A C atom (bonded to 3 H and N; C-N 1.45 Å; one of 8 alike) of intact adsorbed Ta(NMe2)5 on pristine (010) facet of Pnma NiSi (smallest lattice constant b) (adsorbed at a surface density of 0.44 × 10¹⁴ per cm²) was studied in r2SCAN on r2SCAN+rVV10 geometries (remark: the thin slab distorts; the surface is metastable, as it has a lower form; at best metastable, as a reacted form is lower; the hole is probably overscreened in this small cell; a charge-transfer final state, so the main line may lie higher), where its Bader charge on core-ionised C, counting the hole's positive charge equals -0.80 e and its number of electrons gained by the adsorbate on core-hole formation from Bader analysis, which overestimates the charge transfer equals 0.66.
Within r2SCAN on r2SCAN+rVV10 geometries, a C atom (bonded to 3 H and N; one of 8 alike) of intact adsorbed Zr(NMe2)4 on monoclinic HfO2(-111) fluorinated to 18.3 F atoms/nm² (adsorbed at a surface density of 0.76 × 10¹⁴ per cm²) (remark: the surface is metastable, as it has a lower form; a bond of the surface opens) is found to have a ground-state QTAIM charge of C of 0.37 e, a Bader charge on core-ionised C, counting the hole's positive charge of -0.76 e, a number of electrons gained by the adsorbate on core-hole formation from Bader analysis, which overestimates the charge transfer of 0.15 and an initial-state C 1s CLS range over like atoms (max − min) of 0.60 eV.
A C atom (bonded to 3 H and Si) of intact adsorbed SiMeCl3 on Ru(0001), with a quarter layer of O in hcp hollows (2×2) (coverage 0.99 per nm²) was studied in r2SCAN on r2SCAN+rVV10 geometries (remark: at best metastable, as a reacted form is lower), where its ground-state QTAIM charge of C equals -0.81 e, its Bader charge on core-ionised C, counting the hole's positive charge equals -1.46 e and its number of electrons gained by the adsorbate on core-hole formation from Bader analysis, which overestimates the charge transfer equals 0.30.
Within r2SCAN on r2SCAN+rVV10 geometries, a C atom (bonded to 2 O, and to N of the surface) of intact adsorbed CO2 on bare β-Si3N4 (0001) surface (adsorbed at a surface density of 0.67 × 10¹⁴ per cm²) (remark: the surface is metastable, as it has a lower form; less sure, as electrons probably drifted into a level that the hole pulls down) is found to have a Bader charge on core-ionised C, counting the hole's positive charge of 0.65 e and a number of electrons gained by the adsorbate on core-hole formation from Bader analysis, which overestimates the charge transfer of 1.26.
Within r2SCAN on r2SCAN+rVV10 geometries, a C atom (in C12H35HfN4; bonded to 3 H and N; one of 4 alike) of reacted Hf(NEtMe)4 (turned into C12H35HfN4 (with H3 from the slab, on O)) on (111) surface of TiN with a full oxygen overlayer where the next nitrogen layer would lie and hydrogen on every third oxygen atom (adsorbed at a surface density of 0.62 × 10¹⁴ per cm²) (remark: an idealized termination; other products may be lower; the hole is probably overscreened in this small cell) is found to have a Bader charge on core-ionised C, counting the hole's positive charge of -0.85 e and a number of electrons gained by the adsorbate on core-hole formation from Bader analysis, which overestimates the charge transfer of 0.57.
Within DFT (r2SCAN), the point defect Re(Si) in 4H-CSi (4H polytype, charge -1, on the Si site with 4 C at 1.89 to 1.90 Å, atom: C with 3 Si at 1.86 Å and 1 Re at 2.03 Å, 2.0 Å from the defect) is found to have a C Bader charge q (ground state) of -2.36 e and a change in C Bader charge relative to the perfect crystal of 0.37 e.
A C atom (bonded to N and 3 C; C-N 1.46 Å, C-C 1.53 to 1.54 Å) of intact adsorbed Mo(NtBu)2(NMe2)2 on amorphous Al2O3 with a surface OH density of 7.2 nm⁻² (adsorbed at a surface density of 0.45 × 10¹⁴ per cm²) was studied in r2SCAN on r2SCAN+rVV10 geometries (remark: one small patch, and a learned potential made the glass; the surface is metastable, as it has a lower form; at best metastable, as a reacted form is lower; a bond of the surface opens), where its ground-state QTAIM charge of C equals 0.41 e, its Bader charge on core-ionised C, counting the hole's positive charge equals -0.69 e and its number of electrons gained by the adsorbate on core-hole formation from Bader analysis, which overestimates the charge transfer equals 0.07.